DFT results

| Formula | Space group | System | Functional | Remark | Result | measured |
|---|---|---|---|---|---|---|
| LiNi₈Ga₃O₁₆ | Pm, monoclinic | - | DFT (r2SCAN) | - | formation enthalpy -1.44 eV/atom | - |
| TiIr₄Zn₃ | Im-3m, cubic | (110) facet | DFT (r2SCAN) | - | surface energy per unit area 2.22 J/m^2 | - |
| Mg₂Al₂Si₆C₇O₃ | P-3m1, trigonal | (01-17) facet | r²SCAN+rVV10 | may be polar | surface energy per unit area 2.97 J/m^2 | - |
| Ag₂HgGeSe₂S₂ | C2, monoclinic | - | r²SCAN+rVV10 | - | mean atomic volume 24.0 Å^3/atom | - |
| Co₂Ge₃SbO₁₂ | Cmm2, orthorhombic | (010) facet, on: anion | r²SCAN+U | - | energy of adsorption E_ad of H bound to an anion -2.56 eV | - |
| LiSr4B3N6 | Im-3m | - | DFT-PBEsol | - | total magnetic moment per atom 0.00 Bohr magnetons per atom | - |
| La₂Ir₅Ga₂ | R-3m, rhombohedral | (01-12) facet | DFT (r2SCAN) | - | surface energy per unit area 1.73 J/m^2 | - |
| Cu3Al2W2O12 | Pn-3 | (111) surface | r²SCAN+U | - | surface energy per unit area 1.58 J/m^2 | - |
| Hf₃NiPt₂ | Cmcm, orthorhombic | (010) facet, NSP calculation | DFT (r2SCAN) | - | surface energy per unit area 1.80 J/m^2 | - |
| Tl₂Mg₁₂Zn₁₂Te₁₃Se₁₃ | P1, triclinic | - | HSEsol | - | calculated energy gap 1.53 eV | - |
| ThCoGa | P4/nmm, tetragonal | (001) facet | DFT (r2SCAN) | - | surface energy per unit area 0.63 J/m^2 | - |
| Pt₅AlSi | P4/mmm, tetragonal | - | DFT-PBEsol | - | compression modulus 242 GPa | - |
| VO₂(OH)·H₂O | Pc, monoclinic | - | r²SCAN+rVV10 | - | density ρ 2.95 g/cm3; signed distance to the hull of all other phases (positive above) 29 meV per atom; E_coh 4.59 eV/atom | V2O5(H2O)3 (navajoite): density 2.56 g/cm³ |
| Sr₄SmAsS₄ | I4/m, tetragonal | - | DFT-PBEsol | - | Hubbard-I f-to-conduction-band excitation energy 6.6 eV | - |
| Ge₂As₂Te₅ | P6₃mc, hexagonal | - | rev-vdW-DF2 | - | density ρ 6.11 g/cm3; signed distance to the hull of all other phases (positive above) 6 meV per atom; electronic density of states at the Fermi level N(E_F) 0.06 per eV per atom | Ge2As2Te5 (trigonal, P-3m1): density 6.3 g/cm³ (X-ray density) |
| Zr₃Ru₂OsB₃ | P2/m, monoclinic | - | DFT (r2SCAN) | - | total magnetic moment per atom 0.00 Bohr magnetons per atom | - |
| RbKSi₂ | P23, cubic | - | DFT (r2SCAN) | - | high-frequency dielectric constant ε_∞ (r2SCAN) 5.33 | - |
| Sc₃Hf₃Hg₂PbB₈N | P31m, trigonal | - | DFT (r2SCAN) | - | mean atomic volume 13.4 Å^3/atom | - |
| anatase-type zirconium dioxide | - | - | r²SCAN0 | - | total magnetic moment per atom 0.00 Bohr magnetons per atom | - |
| wurtzite aluminum nitride | - | N-site vacancy (V_N) | the study of a defect in DD-RSH-CAM (on r²SCAN's structures) | - | donor ionisation energy E_C − E_D calculated with DD-RSH-CAM 1.57 eV; DD-RSH-CAM acceptor transition level of the defect relative to the valence band maximum 5.41 eV; DD-RSH-CAM energy separation between the deepest defect level and the nearer of the VBM and CBM 1.57 eV | - |
| CuAu-I-type Ga₂SbAs | - | (100) facet | r²SCAN+rVV10 | - | surface energy per unit area 0.72 J/m^2 | - |
| PbPtF6 | R-3 | interstitial H | r²SCAN+rVV10, against HSE06's band edges | - | defect donor level below the conduction band edge 1.56 eV; acceptor transition level relative to the valence band maximum 2.63 eV; energy separation between the deepest defect level and the nearest band edge 1.56 eV | - |
| BaLaZr₂AsO₅ | P4/nmm, tetragonal | - | G₀W₀@r²SCAN (with r²SCAN's spin-orbit coupling added) | - | minimum vertical band gap from one-shot GW with spin-orbit coupling 2.30 eV; smallest vertical gap minus band gap by single-shot GW including spin-orbit effects 0.18 eV | - |
| Ga2GeSiSe2 | R3m | - | hybrid DFT (HSE06) | - | calculated minimum vertical gap between the valence and conduction bands 1.40 eV; bandgap calculated with spin–orbit coupling (SOC) 1.33 eV | - |